Computed values

monoclinic Ca2Rh2Ge [No. 15]
functional: r2SCAN
real permittivity ε′ at 633 nm: 1.4
ε_2 at 633 nm: 18

monoclinic K2Ge3Te5 [No. 12]
functional: r2SCAN+rVV10 shifted to the HSE06 gap
refractive index extrapolated to infinite wavelength: 4.03
optical dielectric constant: 16.2
optical constant n at 589 nm: 2.90
optical anisotropy Δn in the long-wavelength limit: 2.269
birefringence at 589 nm: 1.173
direct absorption edge (α = 1 μm⁻¹): 0.40 eV

monoclinic Hg2Sb3I [No. 15]
functional: r2SCAN+rVV10
V/N: 32.5 Å³ per atom

orthorhombic EuCo2Ga3 [No. 63]
functional: r2SCAN
stiffness matrix element C11: 139 GPa
stiffness matrix element C12: 61.3 GPa
stiffness matrix element C13: 51.2 GPa
stiffness matrix element C22: 152 GPa
stiffness matrix element C23: 65.8 GPa
stiffness matrix element C33: 201 GPa

monoclinic KTl2PaS4 [No. 10]
functional: HSE06
theoretical energy gap: 1.62 eV

triclinic BiMnO(AsO4) [No. 2]
functional: r2SCAN+U
Mn-site μ_spin magnitude (incl. SOC): 4.21 μB

monoclinic PaS3 [No. 11]
functional: r2SCAN+rVV10
theoretical energy gap: 1.14 eV

monoclinic Tl3UNp2S6 [No. 12]
functional: r2SCAN+rVV10
onset of opposite-spin states below the top of the valence band: 1.74 eV
opposite-spin CBM relative to the overall CBM: 0.26 eV

hexagonal SrAu4Zn6 [No. 187]
functional: r2SCAN
DOS at the Fermi level: 0.40 per eV per atom

colemanite (CaB3O4(OH)3·H2O)
functional: r2SCAN
first-neighbor distance r(H–O): 0.97 Å
first-neighbor distance r(B–O): 1.36 Å
first-neighbor distance r(Ca–O): 2.33 Å

tetragonal Ti2RhIr [No. 123]
functional: r2SCAN
bulk modulus B_0: 226 GPa

cubic LaTa4O12 [No. 229]
functional: r2SCAN
spectral reflectance R(λ) at 450 nm: 15 %
spectral reflectance R(λ) at 550 nm: 13 %
spectral reflectance R(λ) at 633 nm: 12 %
spectral reflectance R(λ) at 650 nm: 12 %

hexagonal VIrSi [No. 187]
functional: r2SCAN
abs. cross section per particle volume (small sphere in water, 400–700 nm): 10 μm²/μm³
abs. cross section per particle volume (small sphere in water, 700–1350 nm): 4.2 μm²/μm³

trigonal Pb2MnI6 [No. 162]
functional: r2SCAN+U+rVV10
Mn-site μ_spin magnitude (incl. SOC): 4.65 μB

NbCoSi [Pnma]
functional: r2SCAN
imaginary part of the dielectric constant due to interband transitions at 3 eV: 15
imaginary part of the dielectric constant due to interband transitions at 5 eV: 12

cubic Hf3Pt3As4 [No. 220]
functional: r2SCAN
electron DOS mass m_de: 2.3 m0
effective density of states for electrons at T = 300 K: 8.8e+19 per cm³
energy separation to the next conduction band: 0.00 eV
hole effective mass m_h*: 1.2 m0
effective hole mass for density of states calculations: 6.7 m0
effective density of states in the valence band at 300 K: 4.4e+20 per cm³

monoclinic Mg2Co3Ga5 [No. 15]
functional: r2SCAN
first-neighbor distance r(Co–Ga): 2.32 Å
first-neighbor distance r(Mg–Co): 2.62 Å

monoclinic Ba4CaIr3O12 [No. 12]
functional: r2SCAN
first-neighbor distance r(Ir–O): 1.91 Å
first-neighbor distance r(Ca–O): 2.24 Å
first-neighbor distance r(Ba–O): 2.78 Å

La2SiO5 [C2/c]
functional: r2SCAN shifted to the HSE06 gap
refractive index extrapolated to infinite wavelength: 1.80
optical dielectric constant: 3.22
optical constant n at 589 nm: 1.82
optical anisotropy Δn in the long-wavelength limit: 0.036
birefringence at 589 nm: 0.038
Abbe no.: 47
experiment: La2SiO5 (P21/c): refractive index = 1.855 (at 589 nm, middle principal value)

trigonal RbK5As2 [No. 156]
functional: r2SCAN+SOC
SOC-induced valence-band spin splitting: 54 meV
conduction-band spin splitting: 0.00 meV

tetragonal La4Mg3Al [No. 123]
functional: r2SCAN
La 5d electron count per atom (filled states): 2.6
La 5d-band center vs. E_F (occupied states): -1.25 eV
La 4f electron count per atom (filled states): 0.1
La 4f-band center vs. E_F (occupied states): -0.75 eV
Al 3p electron count per atom (filled states): 2.0
Al 3p-band center vs. E_F (occupied states): -1.50 eV

orthorhombic Ba2PdAu3 [No. 25]
functional: r2SCAN
absorptive part ε_2 of the interband dielectric function averaged from 800 to 2500 nm: 13

tetragonal Y4ZnS3 [No. 139]
functional: r2SCAN
plasma frequency: 2.48 eV
rms electron group velocity at E_F: 4.17 ×10⁵ m/s
figure of merit ρ_0λ: 36.6 ×10⁻¹⁶ Ω m²
lowest free-carrier plasma energy: 2.33 eV
largest principal plasma frequency: 2.75 eV
electrical resistivity times electron mean free path (ρ·λ) for transport along the best axis: 28.4 ×10⁻¹⁶ Ω m²

Ba3S4Br2 [C2/c]
functional: r2SCAN+rVV10 shifted to the HSE06 gap
refractive index extrapolated to infinite wavelength: 2.05
optical dielectric constant: 4.19
optical constant n at 589 nm: 2.12
optical anisotropy Δn in the long-wavelength limit: 0.127
birefringence at 589 nm: 0.159
Abbe no.: 19